Computed values

Crystal & Space group & Case & Functional & Remark & Isotropic ⁴⁵Sc hyperfine coupling a [MHz] & Axial ⁴⁵Sc hyperfine coupling b (A∥ = a + 2b) [MHz] \\
\hline
AlN & - & Sc_Al-Zr_Al complex, charge 0, spin 1/2, about C1 symmetry, nucleus: Sc with 4 N at 2.05 to 2.10 Å, part of the defect, 3.02 Å from the atom with the most spin & DD-PBE0 on HSE06 geometries & transition-metal guests' couplings missed their lab check; the orbital term is left out, and may be large & 14.7 & 29.1 \\
ordered Hf₀.₅Zr₀.₅O₂ & Pc, monoclinic & F_O-Sc_Hf complex, polar orthorhombic phase, Hf and Zr in alternate (001) planes, charge +1, spin 1/2, on the O site with 2 Hf and 1 Zr at a mean 2.11 Å, about C1 symmetry, nucleus: Sc with 6 O at 2.07 to 2.25 Å and 1 F at 2.15 Å, part of the defect, 2.25 Å from the atom with the most spin & DD-PBE0 on HSE06 geometries & transition-metal guests' couplings missed their lab check; a lower, rearranged state exists & -8.78 & 0.91 \\
HfO₂ & Pca2₁, orthorhombic & Sc_Hf-Ta_Hf complex, charge -1, spin 1/2, about C1 symmetry, nucleus: Sc with 7 O at 2.12 to 2.34 Å, part of the defect, 3.67 Å from the atom with the most spin & PBEsol on HSE06 geometries & transition-metal guests' couplings missed their lab check; the electron may be partly the host's own & 0.47 & 0.46 \\